crystal & symmetry & system & functional & calculated smallest valence-to-conduction band gap at the same k-point [eV] \\
\hline
NbO2 & I41/a & -0.8% uniaxial strain along [001] & r2SCAN & 0.806 \\